DFT results

| compound | symmetry | case | functional | remark | result |
|---|---|---|---|---|---|
| monoclinic Al₇BN₈ | Cm, no. 8 | oxygen interstitial defect, ordered compound, μi set to the pure elements | r²SCAN with HSE06 band edges | a lower state may be missing; the guest may have taken a host atom's site; not checked against measurements | formation energy with Fermi level in mid gap -1.47 eV; most stable charge with Fermi level in mid gap 0.00 e |
| 2H-MoTe₂ | P6₃/mmc, no. 194 | fluorine interstitial defect, chemical potentials referenced to the elemental phases | rev-vdW-DF2 with HSE06 band edges | a lower state may be missing; not checked against measurements | formation energy with Fermi level in mid gap -1.96 eV; most stable charge with Fermi level in mid gap -1 e |
| 2H-WSe2 | P63/mmc | Ga on W's site, with the pure elements as reservoirs | HSE06 | a hybrid suits this metal reservoir poorly; not checked against measurements | formation energy with Fermi level in mid gap 3.64 eV; most stable charge with Fermi level in mid gap -1 e; formation energy with Fermi level at valence band top (charge 0) 3.84 eV; formation energy with Fermi level at valence band top (charge -1) 4.40 eV; formation energy with Fermi level at valence band top (charge -2) 5.50 eV |
| rutile SnO₂ | - | lanthanum on the tin site, chemical potentials referenced to the elemental phases | r²SCAN with HSE06 band edges | not checked against measurements | formation energy with Fermi level in mid gap -1.04 eV; most stable charge with Fermi level in mid gap -1 e |
| cubic Y2O3 | Ia-3 | interstitial N, with the pure elements as reservoirs | HSE06 | a lower state may be missing; not checked against measurements | formation energy with Fermi level in mid gap 3.91 eV; most stable charge with Fermi level in mid gap 0.00 e; formation energy with Fermi level at valence band top (charge +3) -0.86 eV; formation energy with Fermi level at valence band top (charge +2) -0.10 eV; formation energy with Fermi level at valence band top (charge 0) 3.91 eV; formation energy with Fermi level at valence band top (charge -1) 6.91 eV |
| HfZrO4 | P21 | Ta on Zr's site, an ordered alloy, with the pure elements as reservoirs | r²SCAN with HSE06 band edges | not checked against measurements | formation energy with Fermi level in mid gap 1.56 eV; most stable charge with Fermi level in mid gap 1 e |
| C40 MoSi₂ | - | fluorine interstitial defect, chemical potentials referenced to the elemental phases | r²SCAN with HSE06 band edges | an unsure finite-size correction; a lower state may be missing; not checked against measurements | formation energy with Fermi level in mid gap 2.21 eV; most stable charge with Fermi level in mid gap -1 e |
| α-As₂Se₃ | - | magnesium interstitial defect, chemical potentials referenced to the elemental phases | HSE06 | a lower state may be missing; not checked against measurements | formation energy with Fermi level in mid gap -1.11 eV; most stable charge with Fermi level in mid gap 2 e; formation energy with Fermi level at valence band top (charge +2) -3.17 eV |
| 2H-MoS2 | P63/mmc | interstitial Pt, with the pure elements as reservoirs | rev-vdW-DF2 with HSE06 band edges | a lower state may be missing; not checked against measurements | formation energy with Fermi level in mid gap 1.82 eV; most stable charge with Fermi level in mid gap 0.00 e |
| B-Nb₂O₅ | C2/c, no. 15 | tantalum on the niobium site, chemical potentials referenced to the elemental phases | HSE06 | a hybrid suits this metal reservoir poorly; not checked against measurements | formation energy with Fermi level in mid gap -0.67 eV; most stable charge with Fermi level in mid gap 0.00 e; formation energy with Fermi level at valence band top (charge 0) -0.67 eV |
| cubic BN | F-43m, no. 216 | copper interstitial defect, chemical potentials referenced to the elemental phases | HSE06 | a lower state may be missing; not checked against measurements | formation energy with Fermi level in mid gap 13.44 eV; most stable charge with Fermi level in mid gap 1 e; formation energy with Fermi level at valence band top (charge +2) 10.22 eV; formation energy with Fermi level at valence band top (charge +1) 10.55 eV |
| tungstenite (WS₂) | P6₃/mmc, no. 194 | chlorine interstitial defect, chemical potentials referenced to the elemental phases | r²SCAN+rVV10 with HSE06 band edges | a lower state may be missing; not converged with the cell's size; not checked against measurements | formation energy with Fermi level in mid gap 2.53 eV; most stable charge with Fermi level in mid gap -1 e |
| CuAu-I GaAlAs₂ | - | chromium on the gallium site, ordered compound, μi set to the pure elements | HSE06 | a hybrid suits this metal reservoir poorly; not checked against measurements | formation energy with Fermi level in mid gap 1.41 eV; most stable charge with Fermi level in mid gap -1 e; formation energy with Fermi level at valence band top (charge +1) 1.35 eV; formation energy with Fermi level at valence band top (charge 0) 1.54 eV; formation energy with Fermi level at valence band top (charge -1) 2.33 eV; formation energy with Fermi level at valence band top (charge -2) 4.12 eV |
| wurtzite ZnO | P6₃mc, no. 186 | tin on the zinc site, chemical potentials referenced to the elemental phases | HSE06 | not checked against measurements | formation energy with Fermi level in mid gap -0.10 eV; most stable charge with Fermi level in mid gap 2 e; formation energy with Fermi level at valence band top (charge +2) -2.64 eV; formation energy with Fermi level at valence band top (charge +1) -0.35 eV |
| monoclinic GaAl₇N₈ | Cm, no. 8 | cobalt interstitial defect, chemically ordered alloy, growth conditions giving the lowest formation energy, Δμ(Co) = -0.12 eV with respect to elemental Co | r²SCAN with HSE06 band edges | a lower state may be missing; not checked against measurements | formation energy with Fermi level in mid gap 5.00 eV |
| diamond cubic Si | - | tantalum on a lattice site, chemical potentials referenced to the elemental phases | r²SCAN with HSE06 band edges | not checked against measurements | formation energy with Fermi level in mid gap 3.47 eV; most stable charge with Fermi level in mid gap 0.00 e |
| 2H-AlN | - | lead on the aluminum site, chemical potentials referenced to the elemental phases | rev-vdW-DF2 with HSE06 band edges | not checked against measurements | formation energy with Fermi level in mid gap 6.62 eV; most stable charge with Fermi level in mid gap 1 e |
| rhombohedral ZnInGaO₄ | R3m, no. 160 | germanium on the gallium site, chemical potentials referenced to the elemental phases | rev-vdW-DF2 with HSE06 band edges | not checked against measurements | formation energy with Fermi level in mid gap 0.06 eV; most stable charge with Fermi level in mid gap 1 e |
| α-AlF₃ | R-3c, no. 167 | carbon interstitial defect, chemical potentials referenced to the elemental phases | HSE06 | a lower state may be missing; not checked against measurements | formation energy with Fermi level in mid gap 7.02 eV; most stable charge with Fermi level in mid gap 0.00 e; formation energy with Fermi level at valence band top (charge +2) -1.79 eV; formation energy with Fermi level at valence band top (charge 0) 7.02 eV; formation energy with Fermi level at valence band top (charge -1) 14.42 eV; formation energy with Fermi level at valence band top (charge -2) 24.48 eV |
| rhombohedral Pb₂ZrTiO₆ | R3m, no. 160 | tantalum on the zirconium site, chemical potentials referenced to the elemental phases | rev-vdW-DF2 with HSE06 band edges | not checked against measurements | formation energy with Fermi level in mid gap 0.68 eV; most stable charge with Fermi level in mid gap 1 e |
| monoclinic ScAl₇N₈ | Cm, no. 8 | tungsten interstitial defect, ordered compound, μi set to the pure elements | r²SCAN with HSE06 band edges | a lower state may be missing; not checked against measurements | formation energy with Fermi level in mid gap 8.35 eV; most stable charge with Fermi level in mid gap 2 e |
| YAG (Y₃Al₅O₁₂) | - | arsenic on the aluminum site, 16a site, 6-fold coordinated by O, average neighbour distance 1.92 Å, with elemental reservoirs | r²SCAN with HSE06 band edges | not checked against measurements | formation energy with Fermi level in mid gap 6.39 eV; most stable charge with Fermi level in mid gap 2 e |
| monoclinic WO₃ | P2₁/c, no. 14 | titanium interstitial defect, chemical potentials referenced to the elemental phases | r²SCAN with HSE06 band edges | a lower state may be missing; not checked against measurements | formation energy with Fermi level in mid gap -8.92 eV; most stable charge with Fermi level in mid gap 4 e |
| InSb-I | - | phosphorus on the antimony site, chemical potentials referenced to the elemental phases | rev-vdW-DF2 with HSE06 band edges | an unsure finite-size correction; not checked against measurements | formation energy with Fermi level in mid gap -0.17 eV; most stable charge with Fermi level in mid gap 0.00 e |